Simulation summary

1. Ni15 Pr2 [R-3m, No. 166]: r2SCAN ρ_calc 8.91 g/cc, decomposition energy ΔE_d (compound minus competing phases) 69 meV/atom, density of states at the Fermi level 0.97 per eV per atom
2. B2 Ba1 O4 [I422, No. 97]: r2SCAN ρ_calc 3.26 g/cc, cohesive energy (E_coh) 6.31 eV/atom [measured: B2 Ba1 O4 (β, R3c): density = 3.84 g/cm³ (single crystal, at 273 or 293 K)]
3. Cs1 N2 Pa1 [R-3m, No. 166]: r²SCAN+rVV10 ρ_calc 8.19 g/cc, cohesive energy (E_coh) 5.69 eV/atom
4. Mg2 N3 U1 [C2/m, No. 12]: r2SCAN ρ_calc 7.41 g/cc, decomposition energy ΔE_d (compound minus competing phases) 28 meV/atom, cohesive energy (E_coh) 5.18 eV/atom
5. C12 Ca3 N8 Sr1 Zr16 [R-3m, No. 166]: r2SCAN ρ_calc 6.00 g/cc, decomposition energy ΔE_d (compound minus competing phases) 39 meV/atom, cohesive energy (E_coh) 6.99 eV/atom, density of states at the Fermi level 0.12 per eV per atom
6. defect chalcopyrite HgGa2S4 [I-4, No. 82]: r2SCAN ρ_calc 4.86 g/cc, decomposition energy ΔE_d (compound minus competing phases) -27 meV/atom, cohesive energy (E_coh) 3.22 eV/atom [measured: density = 4.9 g/cm³]
7. MgO [Fm-3m]: r2SCAN ρ_calc 3.60 g/cc, decomposition energy ΔE_d (compound minus competing phases) -1570 meV/atom, cohesive energy (E_coh) 5.25 eV/atom [measured: density = 3.58 g/cm³ (Irtran 5), cohesive energy = 1000 kJ/mol, or 5.182 eV per atom (enthalpy of atomization)]
8. beta-Ca2SiO4 [P21/c, No. 14]: r2SCAN ρ_calc 3.34 g/cc, decomposition energy ΔE_d (compound minus competing phases) 15 meV/atom, cohesive energy (E_coh) 6.19 eV/atom [measured: density = 3.31 g/cm³ (β (larnite), X-ray density)]